DFT results

Task: estimate the r2SCAN result for IrSiS (P21).
Answer: mean Bader basin volume V_Bader of Ir 19.6 Å^3, mean Bader basin volume V_Bader of Si 10.2 Å^3 and mean Bader basin volume V_Bader of S 17.5 Å^3

Task: estimate the r2SCAN result for RbTlSbF5 (Cmcm).
Answer: effective electron mass in the b direction 0.61 m_e, electron effective mass m_e* along the a direction 0.95 m_e and electron effective mass along the c axis 1.6 m_e

Q: What does r2SCAN+rVV10 shifted to the HSE06 gap give for AuNaRbAs (P2₁/m, no. 11)?
A: The RI (long-wavelength limit) is 2.96, the optical permittivity ε_opt is 8.77, the optical constant n at 589 nm is 3.13, the double refraction at long wavelengths is 1.064, the birefringence (λ = 589 nm) is 0.976 and the direct absorption onset at α = 1 μm⁻¹ is 1.40 eV.

Task: estimate the r2SCAN result for SnInY (P3m1, no. 156).
Answer: interband imaginary permittivity ε″ at 0.5 eV 75, interband imaginary permittivity ε″ at 0.75 eV 48, interband imaginary permittivity ε″ at 1 eV 29, interband imaginary permittivity ε″ at 1.25 eV 24, interband imaginary permittivity ε″ at 1.5 eV 22 and interband imaginary permittivity ε″ at 2 eV 19